Formula, Case, Functional, Remark, "Lasting energy change (of the relaxed slab and whatever left it, at rest, over the untouched slab and the free projectile) [eV]"
Si(111) with one chemisorbed hydrogen atom on every atop site, "one impact of a neutral 50 eV Ar atom, θ = 0°, impact point 0.1 Å from the uppermost Si atom, impact parameter 0.10 Å to an H at +1.5 Å and 0.10 Å to an Si at 0 Å relative to the top, Ts = 0 K", RPBE on r2SCAN geometries, "not checked against measurements; the slab is thin for this impact; one trajectory, not a mean", 9.06